r2SCAN gives Sc3Se2S2 (001) in C2/m, no. 12 a non-dissociative H2 adsorption energy with the r2SCAN functional of -0.19 eV. r²SCAN+rVV10 predicts that Mg3HgSe4 in P-43m has a formation energy from the elements of -1.14 eV atom⁻¹. r2SCAN predicts that Cu2Sb-type manganese aluminum germanide (110) has an E_surf of 1.27 J m-2. r²SCAN0 predicts that Sr26LuO27 in Fm-3m, no. 225 has a mass density of 5.30 g cm⁻³ and an E_hull (compound itself excluded from the hull) of 26 meV/atom. PBEsol predicts that nickeline (nickel monoarsenide) in P63/mmc, no. 194 has a net magnetic moment μ of 0.00 μB/atom. HSE06 gives AgGa5Se8 in P-42m a calculated smallest valence-to-conduction band separation at the same k-point of 1.69 eV. HSE06 predicts that TbAlGe2O7 in P21/c, no. 14 (remark: 4f levels left out) has a calculated band-gap energy of 5.50 eV. r²SCAN+U gives monoclinic Gd2MoO6 (42-1) an E_surf of 0.83 J m-2.